| crystal | symmetry | system | theory | remark | result |
|---|---|---|---|---|---|
| AlN(10-10) slab with each top Al terminated by a single NH2 and each top N by a single H | - | C atom (in C4H13N2Si; bonded to 3 H and N; one of 4 alike) of the adsorbed product of the step N-H* + SiH(NMe2)3 → N-SiH(NMe2)2* + HNMe2, coverage 1.08 per nm² | HSE06 ΔSCF on r²SCAN+rVV10 geometries | not checked against measurements; the product may have lower forms | C 1s XPS chemical shift vs. gas-phase SiH[N(CH3)2]3 (C bonded to 3 H and N) -0.97 eV |
| cubic elemental tantalum | Im-3m | S at an interstitial site (S_i), under 1 bar each of H2S and H2, if no compound forms | RPBE on rescaled r²SCAN geometries | not checked against measurements | log₁₀ solubility of S (S/host atomic ratio) at 100 °C -6.1; log₁₀ solubility of S (S/host atomic ratio) at 400 °C -4.5; log₁₀ solubility of S (S/host atomic ratio) at 800 °C -3.6 |
| Al3Ti | I4/mmm | free-standing 1.13 nm thick (101) film, D022 structure, 13 atomic layers, both faces Al-terminated and cut 0.87 Å above the next Al layer, 300 K, current along [010], by projection on atomic spheres | DFT (r2SCAN) | - | fraction of the ballistic conductance carried by layer 1 from the top (Al) 3.7 %; fraction of the ballistic conductance carried by layer 2 from the top (Al) 1.2 %; fraction of the ballistic conductance carried by layer 3 from the top (Ti) 27.7 %; fraction of the ballistic conductance carried by layer 4 from the top (Al) 1.7 %; fraction of the ballistic conductance carried by layer 5 from the top (Al) 1.3 %; fraction of the ballistic conductance carried by layer 6 from the top (Al) 1.3 % |
| wurtzite zinc monoxide | P63mc | Mn replacing Zn (Mn_Zn), neutral, 5 unpaired electrons, 1e20 defects/cm³ | PBEsol (partly with r²SCAN force constants) + T-matrix and Boltzmann transport | the same calculation in r2SCAN missed its lab check; leaves out scattering by the defect's spin or reorientation | mean phonon-defect scattering rate τ⁻¹ at a frequency of 1.5 THz 0.81 ns⁻¹; mean phonon-defect scattering rate τ⁻¹ at a frequency of 2 THz 3.4 ns⁻¹; mean phonon-defect scattering rate τ⁻¹ at a frequency of 3 THz 19 ns⁻¹; mean phonon-defect scattering rate τ⁻¹ at a frequency of 4 THz 16 ns⁻¹ |
| amorphous In-Ga mixed oxide with a molar In-to-Ga ratio of 1:5 | - | O atom (neighbours Ga at 1.82 Å (which has 4 O), Ga at 1.86 Å (5 O), Ga at 2.10 Å (5 O); 2.21 Å from the defect) at an O vacancy (charge +2; the missing O was bonded to 3 Ga; nearest metals Ga at 2.0 Å, Ga at 2.0 Å, Ga at 2.3 Å, Ga at 2.8 Å and Ga at 3.0 Å), 1 eV broadening, energy scale calibrated to ZnO's measured peak | r²SCAN with half a core hole | such values missed their lab check; a learned potential made the glass | leading-edge position of the O K-edge XAS at σ_abs = 0.25 Mb 531.89 eV; centroid energy of the O K-edge absorption spectrum between 528 and 548 eV 539.54 eV; 1st peak energy in O K-XANES (of 4 peaks) 534.9 eV; energy position of oxygen K-edge XANES peak 2 of 4 538.9 eV; O K-edge XANES peak position (peak 3 of 4) 541.8 eV; position of the 4th of 4 absorption peaks at the O K edge 545.5 eV |
| SiHI2* on Si-terminated tetragonal MoSi2(112) with I* preadsorbed at 5.6 nm⁻² | - | 1.24 nm² cell | rev-vdW-DF2 | the surface itself rearranges; the layer rearranges into a higher form than its reference, and a lower one may exist; the search may have missed a lower arrangement of the layer | shortest bond from adsorbate Si to surface Si 2.39 Å; I–Si bond distance in the adsorbate 2.48 Å; Si–H bond distance in the adsorbate 1.50 Å |
| otherwise hydrogen-covered InN(0001) surface | - | reaction Ga(CH3)3(g) + NH2* → NH(Ga(CH3)2)* + CH4(g) (exchange with a surface group; the two bonds swap partners) at a surface In atom, H on three top atoms in four, a neighbouring In bears H, 1.30 nm² cell | HSE06-D3(BJ)//r²SCAN+rVV10 | not checked against measurements; other bonds change too; the surface rearranged as it relaxed | activation energy from the start of the reaction path 2.13 eV; TS energy vs. separated reactants 0.38 eV; Ea,rev (from adsorbed products) 1.37 eV |
| single Cu adatom on Ge(100)-(2×1):H (1 H per Ge dimer atom) | - | - | r²SCAN+rVV10 | this method missed its lab check on barriers; a lower route may have been missed; the adatom is metastable, as it's lower once it enters or rearranges the surface; it may sink or react before it hops | lowest hopping diffusion barrier 0.501 eV; activation energy for surface diffusion by hopping, second-lowest-barrier direction 0.658 eV |
| low quartz (silicon(IV) oxide) | - | Zr replacing Si next to Li at an interstitial site (Zr_Si–Li_i), net spin 1 μB at charge 0 and 0 μB at charge -1 | DD-r²SCAN | a lower electronic state was found; one vibration describes it poorly; such values missed their lab check | Huang-Rhys parameter for charge state 0, from the relaxed geometry of charge state -1 67; energy of the effective phonon mode at charge 0, 1D configuration coordinate for the 0/-1 transition 58 meV; Huang-Rhys parameter for charge state -1, from the relaxed geometry of charge state 0 57; energy of the effective phonon mode at charge -1, 1D configuration coordinate for the 0/-1 transition 41 meV; emission bandwidth at 0 K for hole capture by a center of charge -1 0.55 eV |
| TaN | P-62m | interstitial He, under 1 bar of He, if no compound forms | RPBE on rescaled r²SCAN geometries | not checked against measurements | log₁₀ solubility of He (He/host atomic ratio) at 100 °C -75.2; log₁₀ solubility of He (He/host atomic ratio) at 400 °C -44.5; log₁₀ solubility of He (He/host atomic ratio) at 800 °C -30.3 |
| gas-phase dissociation Co(acac)(C2H4) → Co(acac) + C2H4 | - | acac: acetylacetonato | PBE0-D3(BJ)//ωB97X-D3(BJ) | not checked against measurements | BDE at 0 K 1.78 eV |
| 1L-ZrS2 on polar 1L-CuGaP2Se6 | - | √3×√3 on 1×1 cells, rotated by 30°, the polar layer strained to fit, the polar layer's dipole towards ZrS2, which lies on its side with the Cu | optB86b-vdW | not checked against measurements | calculated band gap 0.2 eV |
| hafnon (hafnium(IV) silicate) | - | Si-on-Hf antisite next to a Hf vacancy defect (Si_Hf–Vac_Hf), charge -4, C2 symmetry | HSE06 at r²SCAN's lattice | - | mean Si–O distance (defect Si to 2 O neighbours) 1.593 Å |
| CH3CH2I(ads) → CH3CHI(ads) + H(ads) on Mo(110) at a PF3 precoverage of 3.6 nm⁻² | - | 1.12 nm² cell | r²SCAN+rVV10//rev-vdW-DF2 | the same calculation in rev-vdW-DF2 missed its lab check on clean surfaces' barriers; the path may rise further; any barrier to entering the layer is left out; only an estimate, as no saddle converged; further bonds break past the saddle; the top lies below the separated reactants or products | Ea,app (from the gas-phase reactant) -1.21 eV |
| amorphous Al2O3 (7.2 F nm⁻²) | - | ligand transfer F* + SiCl(CH3)3 → Cl* + SiF(CH3)3, which hands Cl to a top Al atom (originally bonded to 2 O and 2 F), 1.11 nm² cell | r²SCAN+rVV10 | one patch of a glass that a learned potential made; the surface is metastable, as it has a lower form | q_Bader(Al, reacting atom) at the TS 2.59 e; q_Bader(F, reacting atom) at the TS -0.91 e; q_Bader(Si, reacting atom) at the TS 2.93 e; q_Bader(Cl, reacting atom) at the TS -0.78 e |
| cubic cobalt disilicide | Fm-3m | randomly distributed Cu_Co substitutional defects, 2.9 per 100 lattice sites, or 9% of the Co sites | DFT (PBEsol) | - | typical nearest-neighbour Cu–Cu separation 3.79 Å; typical shortest Cu–Co distance for each Cu atom 3.75 Å; typical shortest Cu–Si distance for each Cu atom 2.35 Å; typical nearest-neighbour Co–Co separation 3.75 Å; typical shortest Co–Si distance for each Co atom 2.28 Å; typical nearest-neighbour Si–Si separation 2.63 Å |
| gaseous TaCl3(OiPr) | - | name: trichloro(isopropoxo)tantalum | G0W0@ωB97X-D3(BJ)//ωB97X-D3(BJ) | not checked against measurements | binding energy of occupied level 1 counted down from the HOMO, degenerate levels counted once 7.1 eV; binding energy of occupied level 2 counted down from the HOMO, degenerate levels counted once 11.3 eV; binding energy of occupied level 3 counted down from the HOMO, degenerate levels counted once 11.5 eV; binding energy of occupied level 4 counted down from the HOMO, degenerate levels counted once 12.0 eV; binding energy of occupied level 5 counted down from the HOMO, degenerate levels counted once 12.1 eV; binding energy of occupied level 6 counted down from the HOMO, degenerate levels counted once 12.4 eV |
| amorphous Ga-Zn mixed oxide with a molar Ga-to-Zn ratio of 1:1 | - | O atom (bonded to 2 Ga and 1 Zn at 1.85 to 1.89 Å), defect-free, quenched sample 3 | r²SCAN with semicore states | such values missed their lab check; a learned potential made the glass | ¹⁷O C_Q 5.81 MHz |
| aqueous cleavage of the Si-H bond of Si(CH3)3-H (a cluster model of hydrogen-rich SiC or SiCO) by F⁻ | - | 3 further explicit waters, etchant at 1 mol/L, an alternative to the lowest path found, associative path | ωB97M-V/C-PCM//B3LYP-D4 | this method missed its lab check | Gibbs energy of activation at 25 °C taken as the largest increase from the reactants or any preceding minimum 114.3 kJ/mol |
| a single Ge adatom on bare NiSi(010), in the setting Pnma, whose b is the shortest axis | - | - | r²SCAN+rVV10 | not checked against measurements; probably depends on the cell's size; the thin slab distorts; the surface is metastable, as it has a lower form | energy change on adsorbing an isolated atom on the surface (negative if bound) -4.808 eV |
| ordered Hf0.5Zr0.5O2 | Pc | Co replacing Hf (Co_Hf), polar orthorhombic phase, Hf and Zr in alternate (001) planes, charge -2, spin 3/2, about C1 symmetry, nucleus: Hf with 7 O at 2.04 to 2.30 Å, 3.71 Å from the atom with the most spin | hybrid DFT (HSE06) | - | net spin within the atom's Voronoi cell 0.002 electrons; d contribution to the site's PAW-sphere spin magnetisation 0.002 electrons |
| rutile germanium(IV) oxide | P42/mnm | diffusion of Ge-site Zr via Ge vacancies, path: the lowest for long-range travel along one line, charge -4 | DFT (r2SCAN) | not checked against measurements | migration barrier Em 3.24 eV |
| amorphous In-Ga-Zn-O (In:Ga:Zn = 3:1:1) | - | O atom (bonded to 2 In and 1 Ga; 2.86 Å from the defect) at an O vacancy (charge +2; the missing O was bonded to 3 In and 1 Zn; nearest metals Zn at 2.1 Å, In at 2.3 Å, In at 2.4 Å, In at 2.6 Å and Ga at 3.8 Å) | DFT (r2SCAN) | such values missed their lab check; a learned potential made the glass | ¹⁷O C_Q 6.43 MHz; asymmetry parameter of the nuclear quadrupole interaction 0.46 |
| gaseous SeMe(OtBu)⁺ | - | doublet, cation of: (tert-butoxo)(methyl)selenium | ωB97X-D3(BJ) | - | net Hirshfeld charge on the Se atom 0.56 e; charge on the methyl ligand from Hirshfeld population analysis 0.20 e; q_Hirshfeld(OtBu) 0.24 e; net Hirshfeld spin population at the Se site 0.68; Hirshfeld spin population of the methyl group 0.06; tert-butoxo ligand spin population (Hirshfeld analysis) 0.27 |
| interstitial O near the interface of amorphous ZrO2 on amorphous Al2O3 | - | 2.7 Å into the amorphous ZrO2 from interface 1, bonded to 1 Al + 1 O at charge +2, bonded to 3 Al at charge -2 | hybrid DFT (HSE06) | one site in one model; the defect moves or rebonds away from this site | net magnetic moment (spin only) in charge state 0 0.00 μ_B; nearest-neighbor distance of the O atom, to Zr, charge state 0 2.075 Å; atomic charge of O in the intrinsic atomic orbital basis, charge state 0 -0.79 e |
| monoclinic β-Ga2O3 (C2/m) with 2.5% of the Ga atoms replaced by Ta (9.5×10²⁰ cm⁻³) | - | periodic array of neutral dopants, site beside 6 O, at the undoped r2SCAN lattice, site symmetry m, no spin-orbit coupling | DFT (r2SCAN) | the same calculation in HSE06 missed its lab check | optical effective mass along a of the undoped host in the rigid-band approximation at the same electron concentration 0.436 m_e; Drude optical mass parallel to b for the undoped host bands rigidly filled with the same number of conduction electrons 0.424 m_e; c*-axis optical effective mass of the pure host with the Fermi level rigidly shifted to give the same electron density 0.417 m_e |
| C on O's site with added H near the interface of amorphous SiO2 on amorphous InGaZnO4 (model 2) | - | 3.4 Å into the amorphous InGaZnO4 from interface 2 | hybrid DFT (HSE06) | one site in one model; a metastable level; the glass itself may hold the carrier; the passivant doesn't stay bonded at the defect; includes a wider rearrangement of the stack; an unsure charge correction; its depth differs with its charge; this method missed its lab check | ε(+7/+5) − E_VBM, a-InGaZnO4 2.55 eV |
| beta-Si3N4 | P63/m | interstitial Ta, net spin 2 μB at charge +1 and 1 μB at charge 0 | HSE06 + one-dimensional multiphonon theory | other routes probably dominate; such values missed their lab check badly, and real capture can be far faster | electron capture cross section by direct multiphonon emission at 300 K for the defect in charge state +1 1.3e-23 cm²; electron capture cross section by direct multiphonon emission at 150 K for the defect in charge state +1 1.6e-23 cm²; electron capture cross section by direct multiphonon emission at 450 K for the defect in charge state +1 1.9e-23 cm²; Cn (300 K, direct multiphonon capture, defect charge q = +1 before capture) 1.8e-16 cm³/s; Eσ for electron capture near 300 K, initial charge state q = +1 0.01 eV |
| amorphous In-Ga-Zn-O (In:Ga:Zn = 1:3:2) | - | O atom (bonded to 1 In, 2 Ga and 1 Zn; to 1 In, 1 Ga and 1 Zn without the defect; 3.60 Å from the defect) at an O vacancy holding two H (charge +2; as one H on metal and a hydroxyl; the missing O was bonded to 2 Ga and 2 Zn; nearest metals Zn at 1.5 Å, Ga at 1.9 Å, Zn at 2.2 Å, Ga at 2.3 Å and Ga at 3.3 Å) | HSE06 on r²SCAN geometries | such values missed their lab check; a learned potential made the glass | ¹⁷O C_Q -2.39 MHz |
| cubic trimolybdenum silicide | Pm-3n | suspended (100)-oriented film, 0.92 nm in thickness,, 7 atomic layers, both faces Mo/Si-terminated, 300 K, current along the less conductive in-plane <100> axis | DFT (r2SCAN) | not checked against measurements | width-normalised ballistic conductance for a chemical potential shift of -0.2 eV 7.53 G₀/nm; width-normalised ballistic conductance for a chemical potential shift of -0.1 eV 8.19 G₀/nm; width-normalised ballistic conductance for a chemical potential shift of +0.1 eV 8.73 G₀/nm; width-normalised ballistic conductance for a chemical potential shift of +0.2 eV 8.34 G₀/nm |
| aqueous [ZnBr2(H2O)2] | - | tetrahedral, singlet | ωB97M-V/SMD//B3LYP-D4 with no outer waters | - | WBI(Zn–Br) 0.30; Wiberg bond index for Zn–O(aqua) 0.11 |
| hydroxyl-covered m-ZrO2(-111) bearing 4.5 bridging OH/nm² | - | ordered monolayer of the silanetriol C12H28O3Si (O-H* + R-Si(OH)3 → O-Si(OH)2R* + H2O, R = dodecyl), 4.51 molecules per nm², 2 per cell | rev-vdW-DF2 | this kind of calculation missed its lab check; such changes were mostly too negative; the silanes aren't cross-linked; includes a rearrangement of the surface | work function change upon coating (vacuum level shift, no band bending) 0.74 eV |